Computed values

compound, space group, case, theory, remark, result
InGaZnO4, P2/m, "Sn on Ga's site next to a vacancy of Zn, Ga and Zn ordered in rows, charge -1", r2SCAN, "such values missed their lab check, which had only other elements", initial-state Zn 2p core-level shift ΔEB with respect to the perfect crystal for the atom at 4.3 Å from the defect centre -0.49 eV; initial-state Ga 2p core-level shift ΔEB with respect to the perfect crystal for the atom at 4.3 Å from the defect centre -0.54 eV
wurtzite ZnO, P63mc, "N on O's site next to a vacancy of O, charge +1", r2SCAN, "such values missed their lab check, which had only other elements", "initial-state Zn 2p core-level shift ΔEB with respect to the perfect crystal for the atom at 1.4 Å from the defect centre 1.14 eV; initial-state Zn 2p core-level shift ΔEB with respect to the perfect crystal for the atom at 2.1 Å from the defect centre 0.13 eV; initial-state Zn 2p core-level binding-energy shift relative to the perfect crystal, averaged over 2 atoms 2.9 Å from the defect center 1.54 eV; initial-state Zn 2p core-level binding-energy shift relative to the perfect crystal, averaged over 2 atoms 3.1 Å from the defect center 0.08 eV; initial-state Zn 2p core-level shift ΔEB with respect to the perfect crystal for the atom at 3.9 Å from the defect centre 1.38 eV; initial-state Zn 2p core-level shift ΔEB with respect to the perfect crystal for the atom at 4.6 Å from the defect centre 0.14 eV"